AlBeIr2 (P4/mmm), nonmagnetic calculation | r²SCAN | ΔE_f -0.85 eV/atom